Calculated properties

At the r²SCAN+rVV10 level, the reaction HfCp2Me2 → Hf(C5H5)Me2* + C5H5* (HfCp2Me2 = bis(cyclopentadienyl)dimethylhafnium) at a full inhibitor layer of bis(dimethylamino)dimethylsilane (bound by SiMe2(NMe2)2 → SiC6H17N2* + ½ H2; 1.9 per nm²), less one molecule per cell, on clean ruthenium (0001) surface (1.57 nm² supercell) (remark: an unconfirmed saddle) shows a d(Hf–C)_TS, shortest of 5 reacting pairs of 3.25 angstrom, a reacting hafnium–carbon distance at the transition state, longest of 5 of 4.46 angstrom, a reacting Hf-Ru distance at the transition state of 3.84 angstrom and a reacting C-Ru distance at the transition state of 2.50 angstrom.